{"compound": "AlVO4", "space_group": "C2/m", "method": "WC", "V/N [Å3/atom]": 10.7}